When the (110) face of BaTe₂ (barium telluride) [#140] (outermost layer half a plane of Te, subsurface Te) is calculated with r2SCAN+rVV10, the calculated gap at face is 0.46 eV.

When the (010) face of GaAlO₃ (gallium aluminum oxide) [#33] (outermost layer 2 O, subsurface Ga) is calculated with r2SCAN, the calculated gap at face is 3.19 eV.

We ran r2SCAN on the (001) face of CaCuF₄ (calcium copper fluoride) [#140] (outermost layer half a plane of Cu, subsurface 2 F) and found that its calculated gap at face is 1.93 eV.

We ran r2SCAN on the (001) surface of YMoN3 [C2/c] (ending in N over 2 N) and found that its calculated gap at face is 1.80 eV.

We ran r2SCAN+U on the (011̄) face of CrO₈P₂SrZn [#2] (outermost layer 2 O, subsurface O and Cr) and found that its calculated gap at face is 2.28 eV.

When the (100) surface of BaTi6O13 [P-1] (ending in O over O and TiO) is calculated with r2SCAN, the calculated gap at face is 3.14 eV.

We ran r2SCAN+rVV10 on the (10-11) surface of Cs3Nb2Br9 [P63/mmc] (ending in Br over Cs) and found that its calculated gap at face is 0.26 eV.

We ran r2SCAN+rVV10 on the (100) face of BaSrMnSe₃ (barium strontium manganese selenide) [#62] (outermost layer Ba, subsurface Se) and found that its calculated gap at face is 1.71 eV.

We ran r2SCAN on the (211) surface of HoWB4 [Pbam] (ending in HoWB4 over HoWB4) (remark: 4f levels left out) and found that its calculated gap at face is 0.00 eV.

We ran r2SCAN on the (100) face of Na₅VO₅ (sodium vanadium oxide) [#57] (outermost layer half a plane of Na₂O₂, subsurface 2 O) and found that its calculated gap at face is 2.02 eV.

We ran r2SCAN+rVV10 on the (010) face of NaBr·2H₂O [#14] (outermost layer H (out of HO), subsurface O (out of HO) and H) and found that its calculated gap at face is 4.78 eV.

When the (0001) face of 1T-S₂Ti (outermost layer S, subsurface Ti) is calculated with r2SCAN+rVV10, the calculated gap at face is 0.13 eV.

When the (010) face of Ba₃Bi₂Se₆ (barium bismuth selenide) [#12] (outermost layer Ba₃Bi₂Se₆, subsurface Ba₃Bi₂Se₆) is calculated with r2SCAN+rVV10, the calculated gap at face is 0.63 eV.

When the (010) face of double perovskite DyO₆RuSr₂ (outermost layer O, subsurface O and Sr) is calculated with r2SCAN (remark: 4f levels left out), the calculated gap at face is 0.86 eV.

We ran r2SCAN+rVV10 on the (100) face of HgCdS₂ (mercury cadmium sulfide) [#33] (outermost layer HgCdS₂, subsurface HgCdS₂) and found that its calculated gap at face is 0.70 eV.

When the (100) face of ScZrMoO₆ (scandium zirconium molybdenum oxide) [#102] (outermost layer O, subsurface 2 O) is calculated with r2SCAN+U, the calculated gap at face is 1.05 eV.

We ran r2SCAN+rVV10 on the (100) face of AsPSr₂Zn [#36] (outermost layer AsPSr2Zn, subsurface AsPSr2Zn) and found that its calculated gap at face is 0.81 eV.

When the (11-20) surface of CdAlAsSe [R3m] (ending in CdAlAsSe over CdAlAsSe) is calculated with r2SCAN+rVV10, the calculated gap at face is 1.62 eV.

When the (001) face of C₂H₄LiO₅P [#14] (outermost layer H, subsurface H (out of HO), O (out of HO), H, C, half a plane of O, P, half a plane of O, C, H (out of HO), O (out of HO), LiO and H) is calculated with r2SCAN+rVV10, the calculated gap at face is 5.46 eV.

We ran r2SCAN on the (101̄0) face of AgGeLa₃S₇ [#173] (outermost layer S, subsurface S and La) and found that its calculated gap at face is 2.07 eV.

We ran r2SCAN on the (0001) surface of Ba2NF [R-3m] (ending in half a plane of F over Ba) and found that its calculated gap at face is 1.20 eV.

We ran r2SCAN on the (0001) face of IrF₃ (iridium fluoride) [#167] (outermost layer half a plane of Ir, subsurface 3 F) and found that its calculated gap at face is 0.00 eV.

When the (110) surface of half-Heusler ScAuSn [F-43m] (ending in ScAuSn over ScAuSn) is calculated with r2SCAN, the calculated gap at face is 0.00 eV.

When the (110) face of Y₃Ga₅O₁₂ (yttrium gallium oxide) [#230] (outermost layer half a plane of Ga, subsurface O) is calculated with r2SCAN, the calculated gap at face is 2.66 eV.